First-principles data

Crystal  Space group  Theory  Heat of formation [eV atom⁻¹]
orthorhombic Zn$_7$S$_6$Se  Imm2  DFT (r2SCAN)  -1.0
monoclinic InLuSi$_2$O$_7$  C2  DFT (r2SCAN)  -3.0